Computed values

(100)-oriented NaAg2AsO4 surface (I-42m), 9.9 Å slab
functional: r2SCAN
electron affinity: 4.75 eV

Ag4Zn3 (I4/mmm)
functional: vdW-DF2
remark: doubtful
electronic DOS in a window of about ±0.4 eV centered on the Fermi energy: 0.295 states/eV per atom

La3CuO6 (Cmc21), neutral La self-interstitial, 40-atom supercell, elemental reference states
functional: r2SCAN
defect formation energy: -5.71 eV

BaAg3In (I4mm)
functional: HSE06
electronic DOS in a window of about ±0.2 eV centered on the Fermi energy: 0.381 states/eV per atom

HfZrCN (P3m1)
functional: optB88-vdW
electronic DOS in a window of about ±0.2 eV centered on the Fermi energy: 0.237 states/eV per atom

(100)-oriented Cd5S3Te2 surface (Imm2), 6.5 Å slab
functional: LDA
electron affinity: 4.21 eV

Ti10Sn7 (P-31m), (11-20) surface, 8.1 Å film
functional: HSE06
remark: doubtful: it includes the strain energy of another functional's geometry
surface formation energy: 1.69 J m⁻²

(001)-oriented Rh8Sn surface (I4/mmm), 3.8 Å slab
functional: PBEsol
surface formation energy: 2.42 J m⁻²

VZn5Pt3 (Imm2)
functional: r2SCAN
electronic DOS in a window of about ±0.4 eV centered on the Fermi energy: 0.469 states/eV per atom
spin polarisation of the electronic states near the Fermi level: 27.94 %
highest spin magnetic moment among all atomic sites: 1.988 μ_B

Pd2Au2Zn (Fmmm)
functional: HSE06
electronic DOS in a window of about ±0.4 eV centered on the Fermi energy: 0.215 states/eV per atom

NaLiPbGeCl6 (R3)
functional: PET-OMAD-S (machine-learned potential)
E_form: -1.32 eV atom⁻¹

CeCoGe3 (I4mm), (100) surface, 6.4 Å film
functional: r2SCAN
remark: doubtful: the cell isn't fully relaxed
magnetic moment: 0.13 μB/atom

Zr2TiC3 (I4/mmm)
functional: r2SCAN
unit-cell edge length a: 3.262 Å
cell length c: 13.76 Å

KPdH (Cmcm), (100) surface, 13.6 Å film
functional: LDA
remark: doubtful: it includes the strain energy of another functional's geometry
surface formation energy: 0.35 J m⁻²

(100)-oriented Ag2CuInSe4 surface (I-42m), 14.2 Å slab
functional: rMS-RPBEl
remark: doubtful: it includes the strain energy of another functional's geometry
surface formation energy: 0.11 J m⁻²

Mg4Ag4Zn7Ga (C2), two solute atoms far from each other
functional: r2SCAN+SOC
remark: doubtful: it includes the strain energy of another functional's geometry
defect–defect interaction energy (negative if attractive): 0.030 eV

AgTeCl6 (Fm-3m)
functional: r2SCAN
electronic DOS in a window of about ±0.4 eV centered on the Fermi energy: 0.141 states/eV per atom

(11-20)-oriented RhCu3Al6 surface (P3m1), 6.2 Å slab
functional: HSE06
remark: doubtful: it includes the strain energy of another functional's geometry
surface formation energy: 1.39 J m⁻²

AgAl5 (P4/mmm), neutral H interstitial, 24-atom cell
functional: TPSS
remark: doubtful
electronic DOS in a window of about ±0.4 eV centered on the Fermi energy: 0.338 states/eV per atom

HfSn2Se6, sheet
functional: PBEsol
electron affinity: 5.74 eV

InGaS3 (Cmc21)
functional: MACE-MPA-0+D3(BJ) (machine-learned potential)
V/N: 22.0 Å^3/atom

CsUO3Br (P21/m)
functional: MACE-MPA-0 (machine-learned potential)
Hill shear modulus: 11.24 GPa
E_Hill: 28.61 GPa
frequency of the highest optical mode at Γ in the computed cell: 814.2 cm-1
Hill-averaged Poisson ratio: 0.273
polycrystalline longitudinal elastic wave velocity vl: 2.587 km s⁻¹
speed of sound (shear waves, polycrystal): 1.445 km s⁻¹

(110)-oriented Pt3Ni7 surface (Pmm2), 6.3 Å slab
functional: EAM (force field)
surface formation energy: 2.06 J m⁻²

La2Pd4InAl3 (C222)
functional: HSE06
electronic DOS in a window of about ±0.4 eV centered on the Fermi energy: 0.548 states/eV per atom